According to r²SCAN-D4//ωB97X-D3(BJ), the ionizing collision of an electron with a free ZrClBr2 molecule producing ZrBr2 + Cl⁺ + 2e (remark: not checked against measurements) has a thermodynamic energy threshold E_thr at 0 K of 18.29 eV.
At the PBE0-D3(BJ)//ωB97X-D3(BJ) level, the gas-phase dissociative electron attachment e⁻ + Al(O)Me → AlMe + O⁻ (remark: not checked against measurements) shows a thermodynamic energy threshold E_thr at 0 K of 3.69 eV.
At the PBE0-D3(BJ)//ωB97X-D3(BJ) level, the gas-phase ion-pair formation e⁻ + Si2H6 → SiH3⁺ + SiH3⁻ + e⁻ (remark: not checked against measurements) shows a thermodynamic energy threshold E_thr at 0 K of 10.07 eV.
According to ωB97M-V//ωB97X-D3(BJ), the gas-phase dissociative ionization e⁻ + TiClBr2 → TiClBr⁺ + Br + 2 e⁻ (remark: not checked against measurements) has a thermodynamic energy threshold E_thr at 0 K of 11.71 eV.
According to r²SCAN-D4//ωB97X-D3(BJ), the gas-phase dissociative ionization e⁻ + PCl2(OtBu) → PCl2⁺ + OtBu + 2 e⁻ (remark: not checked against measurements) has a thermodynamic energy threshold E_thr at 0 K of 12.11 eV.
At the CCSD(T)//ωB97X-D3(BJ) level, GaFCl⁻ formation by electron attachment to gas-phase GaFCl2 with loss of a neutral chlorine atom (remark: not checked against measurements) shows a thermodynamic energy threshold E_thr at 0 K of 1.15 eV.
According to r²SCAN-D4//ωB97X-D3(BJ), the ionizing collision of an electron with a free CF3CH2OH molecule producing OCH2CF3 + H⁺ + 2e (parent molecule: 2,2,2-trifluoroethanol) has a thermodynamic energy threshold E_thr at 0 K of 17.88 eV.
At the r²SCAN-D4//ωB97X-D3(BJ) level, the gas-phase dissociative electron attachment e⁻ + CoCp(CO)(PH3) → Co(CO)(PH3) + Cp⁻ (remark: not checked against measurements) shows a thermodynamic energy threshold E_thr at 0 K of 1.94 eV.
According to B2GP-PLYP-D3(BJ)//ωB97X-D3(BJ), the gas-phase ion-pair formation e⁻ + SiHClI2 → SiHClI⁺ + I⁻ + e⁻ (remark: not checked against measurements) has a thermodynamic energy threshold E_thr at 0 K of 7.63 eV.
At the B2GP-PLYP-D3(BJ)//ωB97X-D3(BJ) level, the gas-phase DEA reaction AsHF + e⁻ → AsF + H⁻ (remark: not checked against measurements) shows a thermodynamic energy threshold E_thr at 0 K of 2.19 eV.
At the ωB97M-V//ωB97X-D3(BJ) level, the gas-phase EI fragmentation IrO2Cl2 + e⁻ → [IrOCl2]⁺ + O + 2e⁻ (remark: not checked against measurements) shows a thermodynamic energy threshold E_thr at 0 K of 12.71 eV.
At the ωB97M-V//ωB97X-D3(BJ) level, the gas-phase dissociative ionization e⁻ + Si(NH2)(NMe2) → Si(NMe2) + NH2⁺ + 2 e⁻ (remark: not checked against measurements) shows a thermodynamic energy threshold E_thr at 0 K of 15.39 eV.
According to B2GP-PLYP-D3(BJ)//ωB97X-D3(BJ), the gas-phase DEA reaction La(SiH3)Cl2 + e⁻ → La(SiH3)Cl + Cl⁻ (remark: not checked against measurements) has a thermodynamic energy threshold E_thr at 0 K of 1.71 eV.
At the r²SCAN-D4//ωB97X-D3(BJ) level, the ionizing collision of an electron with a free WSCl2 molecule producing WSCl + Cl⁺ + 2e (remark: not checked against measurements; a ground state's spin is unsure) shows a thermodynamic energy threshold E_thr at 0 K of 17.66 eV.
According to ωB97M-V//ωB97X-D3(BJ), the gas-phase ion-pair formation e⁻ + WSCl4 → WSCl3⁺ + Cl⁻ + e⁻ (remark: not checked against measurements) has a thermodynamic energy threshold E_thr at 0 K of 7.00 eV.
At the CCSD(T)//ωB97X-D3(BJ) level, the reaction SnHI3(g) + e⁻ → SnI3⁺(g) + H⁻(g) + e⁻ (remark: not checked against measurements) shows a thermodynamic energy threshold E_thr at 0 K of 9.62 eV.
According to r²SCAN-D4//ωB97X-D3(BJ), the gas-phase dissociative ionization e⁻ + GaH2(OH2) → GaH(OH2)⁺ + H + 2 e⁻ (remark: not checked against measurements) has a thermodynamic energy threshold E_thr at 0 K of 9.19 eV.
According to CCSD(T)//ωB97X-D3(BJ), the gas-phase dissociative ionization e⁻ + GaH2(SMe) → GaH2⁺ + SMe + 2 e⁻ (remark: not checked against measurements) has a thermodynamic energy threshold E_thr at 0 K of 10.58 eV.
At the CCSD(T)//ωB97X-D3(BJ) level, the gas-phase dissociative electron attachment e⁻ + Sn(OMe)3 → Sn(OMe)2⁻ + OCH3 (remark: not checked against measurements) shows a thermodynamic energy threshold E_thr at 0 K of 0.56 eV.
At the B2GP-PLYP-D3(BJ)//ωB97X-D3(BJ) level, the gas-phase dissociative electron attachment e⁻ + AlCl2(OCH2CF3) → AlCl2 + OCH2CF3⁻ (remark: not checked against measurements) shows a thermodynamic energy threshold E_thr at 0 K of 2.55 eV.
According to r²SCAN-D4//ωB97X-D3(BJ), the gas-phase dissociative ionization e⁻ + GeMe3(NC4H8) → GeMe2(NC4H8)⁺ + CH3 + 2 e⁻ (ligand: pyrrolidino) (remark: not checked against measurements) has a thermodynamic energy threshold E_thr at 0 K of 8.63 eV.
According to CCSD(T)//ωB97X-D3(BJ), the gas-phase dissociative ionization e⁻ + AlH2Me → AlH2⁺ + CH3 + 2 e⁻ (remark: not checked against measurements) has a thermodynamic energy threshold E_thr at 0 K of 10.59 eV.
At the ωB97M-V//ωB97X-D3(BJ) level, the gas-phase ion-pair formation e⁻ + SbFBr → SbF⁺ + Br⁻ + e⁻ (remark: not checked against measurements) shows a thermodynamic energy threshold E_thr at 0 K of 8.06 eV.
According to r²SCAN-D4//ωB97X-D3(BJ), the gas-phase dissociative electron attachment e⁻ + CH3CHF2 → CHF2CH2 + H⁻ (parent molecule: 1,1-difluoroethane) (remark: not checked against measurements) has a thermodynamic energy threshold E_thr at 0 K of 3.55 eV.